First-principles data

compound  symmetry  case  method  result
SrZnO2  Pnma  (010) surface, 5.0 Å film  hybrid DFT (HSE06)  average nearest-neighbor distance ⟨dNN⟩ 1.998 angstrom; separation of the film's two opposite outermost atomic planes 3.391 angstrom; smallest interatomic separation 1.815 angstrom
tetragonal PtRu3Si4Y2  No. 115  neutral Si vacancy defect (next to 2 Pt, 2 Ru and 1 Si), 30-site supercell, all Δμ = 0 relative to the elemental phases  DFT (r2SCAN)  E_f 3.33 eV